First-principles data

PdCo2Sn4 (C2/m), -0.8% biaxial strain in the (100) plane / DFT (r2SCAN) / volume: 18.4 Å³ per atom
Rb$_{2}$AgLaCl$_{6}$ (Fm-3m), +1.5% biaxial strain parallel to (110) / DFT (r2SCAN) / volume: 32.7 Å³ per atom